DFT results

Formula & Symmetry & System & Theory & Remark & Result \\
\hline
SiO2(101) (α-cristobalite, single SiOH: 4.9 nm⁻²) & - & C atom (in a molecule with no bond to the surface; bonded to 3 H and C; one of 3 alike) of intact adsorbed tBuCOOH, coverage 0.61 × 10¹⁴ cm⁻² & HSE06 ΔSCF on r2SCAN+rVV10 geometries & not checked against measurements & core-level C 1s binding-energy shift (relative to C bonded to 3 H and C in gaseous tBuCOOH, a mean over 3 such atoms) -0.03 eV \\
monoclinic HfO2 & No. 14 & W_i center, M_tot = 1 μ_B at q = +5, M_tot = 0 μ_B at q = +4 & DD-r2SCAN & the spin is unsure; an unsure charge correction & ε(+4/+5) − E_v 2.32 eV; E_c − ε(+4/+5) 4.26 eV \\